Calculations on the (10-11) surface of Hf2Zr6N [P-3m1] with r2SCAN yield a surface energy σ of 2.01 J/m2.
Calculations on trigonal GaGeO3 [No. 162] with PBEsol yield a shear modulus μ of 58 GPa and an E-modulus of 150 GPa.
Calculations on the (110) surface of B2 IrAl [Pm-3m] with PBEsol yield a work function Φ of 5.10 eV.
Calculations on Sb(BF4)F4 [Cmcm] with r2SCAN yield an ε_elec from r2SCAN of 1.99.
Calculations on a (10-13)-oriented hexagonal CeCuGe surface [No. 194] with r2SCAN yield a surface energy σ of 1.27 J/m2.
With r²SCAN+rVV10, we obtain for Ca3As4 [Fdd2] a calculated E_gap of 0.67 eV.
With r²SCAN+rVV10, we obtain for rhombohedral Mg5SeS4 [No. 166] a density ρ of 3.04 g/cc, a formation energy with respect to competing phases of 8 meV/atom and a cohesive energy Ec of 4.05 eV atom⁻¹.
Calculations on monoclinic Fe5Pd7 [No. 12] with r2SCAN yield a volume of 14.0 Å³ per atom.